{"compound": "copper", "space_group": "Fm-3m, no. 225", "system": "randomly distributed Mg_Cu substitutional defects, concentration of 5.8 per 100 host sites", "method": "PBEsol", "density [g/cm³]": 8.75, "volume change from the perfect crystal with as many sites (uncertain by 0.5 points or more) [%]": 3.3}